paraelectric SbSI, Si atom occupying a Sb lattice site, on 1 of 8 sublattice sites
functional: rev-vdW-DF2
total spin moment m$_s$ of the cell: 0.999 μB
maximum site-projected spin moment: 0.225 μB

potassium iron arsenide (KFe$_2$As$_2$) in #139
functional: DFT-LDA
mean density of states in a window of roughly ±0.4 eV centred on E$_F$: 0.788 states/eV per atom
spin polarisation near the Fermi level: -56.84 %
maximum site-projected spin moment: 0.923 μB

indium telluride (InTe) in #194, neutral Te monovacancy, 32-site supercell, μ_Te at the Te-rich limit
functional: DFT-LDA
remark: doubtful: it includes the strain energy of another functional's geometry
formation energy: 2.4 eV

pyrite-type CdS$_2$ in #205, Br atom occupying a S lattice site, on 1 of 16 sublattice sites
functional: PBE0
theoretical highest occupied to lowest unoccupied eigenvalue gap: 1.819 eV
maximum site-projected spin moment: 0.456 μB

W3MoS2O6 in Cm
functional: PET-MAD-S 1.6+D3(BJ) (machine-learned potential)
polycrystalline shear modulus in the Voigt-Reuss-Hill approximation: 53.00 GPa
modulus of elasticity (Hill average): 137.6 GPa
Γ-point frequency of the computational cell's topmost phonon branch: 724.9 1/cm
mixing energy relative to W$_3$MoS$_8$ and W$_3$MoO$_8$ in the Imm2 structure: 30.95 meV per atom
Voigt-Reuss-Hill Poisson ratio ν$_{VRH}$: 0.298

GaTeCl in #58, free-standing 2D crystal, number of layers: 3
functional: PBE+D3(BJ)
CBM depth below vacuum: 4.3 eV

lead hafnium tin oxide (Pb$_2$HfSnO$_6$) in #99
functional: DFT (PBEsol)
theoretical E$_{gap}$: 2.4 eV

TiGe$_2$O$_6$ in #5, (001) surface plane, 17.3 Å thick film
functional: HSEsol
ionization energy: 9.6 eV